DFT results

the reaction Ru(PhEt)(chd)* → Ru(cyclo[C(CHCH3)CHCHCHCHCH])(chd)* + H* on Ru(0001) precovered with 0.6 PhEt per nm² (1.59 nm² cell, PhEt: ethylbenzene, chd: 1,3-cyclohexadiene) was studied in RPBE//rev-vdW-DF2 (remark: any barrier to entering the layer is left out), where its E$_a$,app (from the gas-phase reactant) equals 1.27 eV. Within rev-vdW-DF2, *Si$_2$H$_6$ → *SiH$_3$SiH$_2$ + *H on Mo(110) predosed with fluorine to 7.1 atoms nm⁻² (in-plane cell area 1.12 nm²) (remark: this method missed its lab check on clean surfaces' barriers; the barrier may be far too high, as the path may not begin at the reactant's lowest pose; the layer rearranges into a higher form than its reference, and a lower one may exist) is found to have an E$_a$,app (from the gas-phase reactant) of -2.05 eV. Within RPBE//rev-vdW-DF2, acac ligand loss from Al(CH$_3$CH(CH$_2$)CH$_3$)2(acac)* to give Al(CH$_3$CH(CH$_2$)CH$_3$)2* and acac* on the Al/Co termination of CoAl(110) (acac: acetylacetonate) (remark: the program warned about an electronic state; DFT didn't follow the whole path) is found to have an E$_a$,app (from the gas-phase reactant) of 1.80 eV. the reaction Al(CH3CH(CH2)CH3)3* → Al(CH3CH(CH2)CH3)2* + CH3CH(CH2)CH3* on Al-terminated θ-CuAl2(001) precovered with 1.6 acac per nm² (1.83 nm² cell, acac: acetylacetonate) was studied in RPBE//rev-vdW-DF2 (remark: only an estimate, as no saddle converged), where its E$_a$,app (from the gas-phase reactant) equals 1.81 eV. the dissociation of adsorbed CH$_3$NH$_2$ into adsorbed CH$_3$ and NH$_2$ on the Si-terminated NbSi$_2$(10$\bar{1}$2) surface was studied in RPBE//rev-vdW-DF2, where its E$_a$,app (from the gas-phase reactant) equals 1.13 eV. HCl(ads) → Cl(ads) + H(ads) over Ir(111) at 5.8 nm⁻² CO precoverage (in-plane cell area 1.03 nm²) was studied in r2SCAN+rVV10//rev-vdW-DF2 (remark: the same calculation in rev-vdW-DF2 missed its lab check on clean surfaces' barriers; any barrier to entering the layer is left out), where its E$_a$,app (from the gas-phase reactant) equals -0.32 eV. Al(C$_2$H$_5$)$_3$* dissociation to Al(C$_2$H$_5$)$_2$* and C$_2$H$_5$* on the Al-terminated RuAl(100) surface at a precoverage of 15.8 O nm⁻² (in-plane cell area 1.07 nm²) was studied in r2SCAN+rVV10//rev-vdW-DF2 (remark: the same calculation in rev-vdW-DF2 missed its lab check on clean surfaces' barriers; the surface itself rearranges; may include a further rebuilding of the surface), where its E$_a$,app (from the gas-phase reactant) equals -2.13 eV. dissociation of adsorbed cyclo[CH(CH$_2$CH$_3$)CH$_2$CH$_2$CH$_2$CH$_2$] into cyclo[C(CH$_2$CH$_3$)CH$_2$CH$_2$CH$_2$CH$_2$]* and H* on Rh(111) was studied in RPBE//rev-vdW-DF2, where its E$_a$,app (from the gas-phase reactant) equals 1.74 eV. Within optB88-vdW//rev-vdW-DF2, the splitting of surface-bound SiI$_3$OC(CH$_3$)(CHC(CH$_3$)(O)) into surface-bound SiI$_2$OC(CH$_3$)(CHC(CH$_3$)(O)) and one I adatom on the CsCl-type RuSi(110) slab terminated by Ru and Si (remark: the same calculation in rev-vdW-DF2 missed its lab check; it probably has a faster way to split) is found to have an E$_a$,app (from the gas-phase reactant) of -1.55 eV. SiHF$_3$(ads) → SiF$_3$(ads) + H(ads) on Si-terminated C54-phase TiSi$_2$(111) was studied in rev-vdW-DF2 (remark: this method missed its lab check; DFT didn't follow the whole path), where its E$_a$,app (from the gas-phase reactant) equals 0.03 eV. Within rev-vdW-DF2, the reaction Al(CH3CH(CH3)O)(CH3)2* → Al(CH3)2* + CH3CH(CH3)O* on Al-terminated Al3Ti(110) (remark: this method missed its lab check; only an estimate, as no saddle converged; a reactant or product has no intact minimum) is found to have an E$_a$,app (from the gas-phase reactant) of -1.40 eV. Within rev-vdW-DF2, the reaction N2* → 2 N* on Si-terminated hexagonal MoSi2(10-11) (remark: this method missed its lab check) is found to have an E$_a$,app (from the gas-phase reactant) of 0.55 eV. Within optB88-vdW//rev-vdW-DF2, the reaction Ni(acac)2* → Ni(CH3C(O)CC(CH3)O)(acac)* + H* on Al/Ni-terminated NiAl(110) precovered with 1.2 acac per nm² (1.64 nm² cell, acac: acetylacetonate) (remark: the same calculation in rev-vdW-DF2 missed its lab check on clean surfaces' barriers; any barrier to entering the layer is left out) is found to have an E$_a$,app (from the gas-phase reactant) of -0.35 eV. Within RPBE//rev-vdW-DF2, SiBr$_3$CH$_3$* → SiBr$_2$CH$_3$* + Br* on the Si-terminated Mo$_3$Si(110) surface (remark: DFT didn't follow the whole path) is found to have an E$_a$,app (from the gas-phase reactant) of 0.74 eV. the reaction Al(CH$_3$)$_2$I* → Al(CH$_3$)I* + CH$_3$* on Al-terminated γ-TiAl(110) was studied in r2SCAN+rVV10//rev-vdW-DF2 (remark: the same calculation in rev-vdW-DF2 missed its lab check; the slab's lower magnetic state isn't used; a reactant or product has no intact minimum), where its E$_a$,app (from the gas-phase reactant) equals -1.52 eV. Within rev-vdW-DF2, the reaction SiH3N(CH3)2* → SiH2N(CH3)2* + H* on Co/Si-terminated CoSi(100) precovered with 1.3 iPr-amd per nm² (1.56 nm² cell, iPr-amd: N,N'-diisopropylacetamidinate) (remark: this method missed its lab check on clean surfaces' barriers) is found to have an E$_a$,app (from the gas-phase reactant) of -1.15 eV.